B substituting for C (next to 1 Mo and 1 W) in La2WMoC3 (Cm) (6.67% B) was studied in optPBE-vdW, where its electronic DOS in a window of about ±0.4 eV centered on the Fermi energy equals 0.516 states/eV per atom.
PdCoNiAuIn6 (Pm) was studied in SCAN (remark: doubtful: it includes the strain energy of another functional's geometry), where its mixing energy relative to PdNi$_{2}$AuIn$_{6}$ and PdCo$_{2}$AuIn$_{6}$ in the Pm structure equals -4.037 meV per atom.
Substitutional Co on the Rh site in AgRhF$_{4}$ (P2$_{1}$/c, no. 14) (on 1 of 4 sublattice sites) was studied in DFT-PBEsol (remark: doubtful: the moment doesn't fit the electron count, so bands are partly filled on this k-mesh), where its cell spin magnetic moment equals 3.751 Bohr magnetons and its highest spin moment of any atom equals 2.794 Bohr magnetons.
Within r2SCAN+D3(BJ), Mo$_{4}$Se$_{7}$S (R3m, no. 160) is found to have a calculated widest DOS gap near the Fermi level E$_{F}$ of 0.979 eV and a calculated gap between the highest occupied and lowest unoccupied levels of 0.979 eV.
Substitutional As on the O site in cubic tin dioxide (Pa$\bar{3}$, no. 205) (on 1 of 16 sublattice sites) was studied in hybrid DFT (HSE06), where its calculated gap between the highest occupied and lowest unoccupied levels equals 0.000 eV.
the (110) Ni$_{2}$AgCuIn$_{8}$ surface (P422, no. 89) (4.6-Å-thick slab) was studied in MACE-MPA-0 (machine-learned potential), where its surface energy γ equals 0.5 J/m2.
Within DFT-PBEsol, Ba$_{2}$Y$_{2}$Ge$_{2}$O (I4/mmm, no. 139) is found to have a cell volume per atom of 27 Å3/atom.
the (100) Zn$_{2}$Ge$_{3}$O$_{8}$ surface (C2/m, no. 12) (9.6-Å-thick slab) was studied in rigid-ion Morse (force field), where its surface energy γ equals 0.9 J/m2.
Within hybrid DFT (HSE06), the (110) surface of TiMnIrGe (F-43m) (10.5 Å film) is found to have a highest spin moment of any atom of 4.146 Bohr magnetons.
CeOBiS2 (P4/nmm) was studied in DFT-PBEsol, where its magnetization M equals 0.1 μ_B/atom.
MnCo$_{5}$Ga$_{4}$ (P4/mmm, no. 123) was studied in MACE-MPA-0 (machine-learned potential), where its C44 equals 115.6 GPa, its VRH Poisson's ratio equals 0.285, its longitudinal sound speed in the polycrystalline material equals 5.739 km s⁻¹, its transverse elastic wave velocity in the polycrystal equals 3.147 km s⁻¹ and its θ$_{D}$^el equals 456.9 K.
Within DFT-PBEsol, the (110) strontium pyrotantalate surface (C2/m, no. 12) (11.2-Å-thick slab) is found to have an electron affinity of 2.1 eV.
Substitutional In on the Sr site in tetragonal strontium hafnate (on 1 of 8 sublattice sites) was studied in TM, where its cell spin magnetic moment equals 1 Bohr magnetons and its highest spin moment of any atom equals 0.383 Bohr magnetons.
Within DFT-PBEsol, the (001) Nb$_{6}$Mo$_{5}$Co surface (Immm, no. 71) (13.5-Å-thick slab) is found to have an electronic DOS in a window of about ±0.2 eV centered on the Fermi energy of 0.910 states/eV per atom.
Substitutional In on the Sn site (next to 6 Ag and 6 Sn) in Pd$_{4}$Ag$_{5}$Sn$_{3}$ (P3m1, no. 156) (on 1 of 12 sublattice sites) was studied in DFT (r2SCAN), where its electronic DOS in a window of about ±0.4 eV centered on the Fermi energy equals 0.344 states/eV per atom.
Within DFT-PBEsol, Cu$_{3}$NiTe$_{3}$Se (R3m, no. 160) is found to have a calculated energy gap of 0.0 eV.